[HSE06] interstitial H in a stack of monoclinic HfO2(010) between TiN(001) electrodes, 3.1 Å inside the electrode from interface 1, 9.4×10¹³ per cm² (remark: one site in one model; not checked against measurements): defect formation energy for electrons exchanged with the electrode Fermi level, with respect to H2 molecules = 2.38 eV